Calculated properties

[HSE] Tutton's salt K₂Fe(SO₄)₂·6H₂O: calculated electronic band gap = 4.33 eV